Calculated properties

According to CHGNet 0.3.0 (machine-learned potential), CaPbTi2O6 (Pmm2) (ε_[010] = -1.5%, uniaxial) has an energy relative to the unstrained cell of 0.811 meV/atom and a uniaxial stress, positive in tension of -1.209 GPa.
At the PET-OMat-S (machine-learned potential) level, Ta2MoC3 (C2/m) (ε_[001] = +0.75%, uniaxial) shows an energy relative to the unstrained cell of 0.841 meV/atom and a uniaxial stress, positive in tension of 3.263 GPa.
According to MACE-MPA-0 (machine-learned potential), α-tin (biaxially strained by -0.5% in the (001) plane) has an energy relative to the unstrained cell of 0.235 meV/atom and a mean in-plane stress, positive in tension of -0.211 GPa.
According to rev-vdW-DF2, WMoO6 (P2_1/m) (biaxially strained by -1% in the (001) plane) has an energy relative to the unstrained cell of 2.590 meV/atom and a mean in-plane stress, positive in tension of -3.182 GPa.
According to MACE-MPA-0 (machine-learned potential), Ru2Ni (C2/m) ((001) in-plane biaxial strain of -1.5%, no out-of-plane cell relaxation) has an energy relative to the unstrained cell of 12.19 meV/atom and a mean in-plane stress, positive in tension of -10.55 GPa.
At the MACE-MPA-0 (machine-learned potential) level, SrAl2TiO6 (Imm2) (biaxially strained by -3% in the (010) plane) shows an energy relative to the unstrained cell of 19.69 meV/atom and a mean in-plane stress, positive in tension of -10.34 GPa.
According to SevenNet-l3i5 (machine-learned potential), ZnBi (Pbca) ((001) in-plane biaxial strain of +1.6%, no out-of-plane cell relaxation) has an energy relative to the unstrained cell of 3.479 meV/atom and a mean in-plane stress, positive in tension of 1.183 GPa.
At the PBE level, In2PAs (Cm) (ε_[100] = -1%, uniaxial) shows an energy relative to the unstrained cell of 0.655 meV/atom and a uniaxial stress, positive in tension of -0.733 GPa.
At the GFN1-xTB (tight binding) level, In7P5As2 (R3m) (ε_[0001] = -1.2%, uniaxial) shows an energy relative to the unstrained cell of 0.929 meV/atom and a uniaxial stress, positive in tension of -0.914 GPa.
At the PET-OMat-S+D3(BJ) (machine-learned potential) level, CdZnS2 (Ima2) (biaxially strained by -1.5% in the (100) plane) shows an energy relative to the unstrained cell of 3.297 meV/atom and a mean in-plane stress, positive in tension of -1.597 GPa.
At the PBE level, hexagonal sodium antimonide (P6_3/mmc) (biaxially strained by -0.8% in the (0001) plane) shows an energy relative to the unstrained cell of 0.693 meV/atom and a mean in-plane stress, positive in tension of -0.470 GPa.
According to PET-OMAD-S+D3(BJ) (machine-learned potential), W4S7Te (P3m1) (ε_[11-20] = -3%, uniaxial) has an energy relative to the unstrained cell of 11.62 meV/atom and a uniaxial stress, positive in tension of -7.217 GPa.
According to SevenNet-l3i5 (machine-learned potential), CuNi2O3 (C2/m) (-2.4% uniaxial deformation along [001], cell otherwise fixed) has an energy relative to the unstrained cell of 4.613 meV/atom and a uniaxial stress, positive in tension of -6.659 GPa.
At the PET-OMat-S (machine-learned potential) level, MgCd2HgTe4 (Pm) (under +1.12% shear between [010] and [100]) shows an energy relative to the unstrained cell of 0.229 meV/atom and a shear stress of 0.172 GPa.
At the SevenNet-0 (machine-learned potential) level, NiGa2Se4 (I-42m) (biaxially strained by -0.5% in the (001) plane) shows an energy relative to the unstrained cell of 0.196 meV/atom and a mean in-plane stress, positive in tension of -0.264 GPa.
At the PBE+D3(BJ) level, Hf2ZrSe5Te (Cm) (biaxially strained by -3% in the (100) plane) shows an energy relative to the unstrained cell of 10.45 meV/atom and a mean in-plane stress, positive in tension of -2.247 GPa.